With RPBE//rev-vdW-DF2, we obtain for the reaction TiBr4* + AlCl2* → AlBrCl2* + TiBr3* on Al-terminated Al3Ti(110) (remark: this method puts whole depositions too far uphill; the program warned about an electronic state) a reaction energy (each species adsorbed separately) of -0.04 eV.
With RPBE//r2SCAN+rVV10, we obtain for the etch step (*Si)(*SiH)SiCl2 → the surface without it + SiCl2(g) (SiCl2 leaving; once the site has reacted with 1 HCl) on (110)-oriented silicon in which every top surface atom carries one H atom (1.25 nm² slab model) (remark: r2SCAN+rVV10 missed its lab check on desorption) a reaction energy (to the separated products) of 0.02 eV and a desorption energy of the gaseous product of -0.18 eV.
With r2SCAN+rVV10//rev-vdW-DF2, we obtain for the H-transfer step from adsorbed CCHCHCHCCH2CH2CHO to the Rh(111) surface, CCHCHCHCCH2CH2CHO* → CCHCHCHCCH2CH2CO* + H* (remark: not checked against measurements; the slab's lower magnetic state isn't used) a reaction energy (each species adsorbed separately) of -0.73 eV.
Calculations on the reaction MoOCl4* + SiH3* → MoOCl3* + SiH3Cl* on Mo/Si-terminated tetragonal MoSi2(110) with rev-vdW-DF2 (remark: this method puts whole depositions too far uphill) yield a reaction energy (each species adsorbed separately) of -0.64 eV.
Calculations on the reaction CH3O3S* + H2 → MeSO3H + H* at a full inhibitor layer of methanesulfonic acid (bound by MeSO3H → CH3SO3* + ½ H2; 5.7 per nm²) on clean ruthenium (0001) surface (slab cell with a surface area of 1.57 nm²) with optB88-vdW//r2SCAN+rVV10 (remark: r2SCAN+rVV10 missed its lab check on layers' densities and losses; the reference surface relaxed to a lower form) yield a reaction energy (from the separated reactants to the adsorbed products) of 0.77 eV, a reaction energy (from the separated reactants to the separated products) of 1.88 eV and a desorption energy of the gaseous product of 1.12 eV.
Calculations on the reaction Co(iPr-amd)* → Co(CH3CH(CH2)NC(CH3)NCH(CH3)CH3)* + H* on Co(0001) (iPr-amd: N,N'-diisopropylacetamidinate) with r2SCAN+rVV10//rev-vdW-DF2 (remark: this method puts whole depositions too far uphill; its magnetic state may differ from rev-vdW-DF2's) yield a reaction energy (each species adsorbed separately) of -0.21 eV.
With rev-vdW-DF2, we obtain for the reaction cyclo[C(O)CH2CHCHCHCH2CH2CH]* → cyclo[C(O)CH2CHCHCHCHCH2CH]* + H* on Cu(111) (remark: not checked against measurements) a reaction energy (each species adsorbed separately) of 0.25 eV.
With r2SCAN+rVV10//rev-vdW-DF2, we obtain for the decomposition CH2CCH2* → CH2CCH* + H* over MnP-structured RhSi (011), Si termination, axes b < a < c (remark: not checked against measurements) a reaction energy (each species adsorbed separately) of 0.33 eV.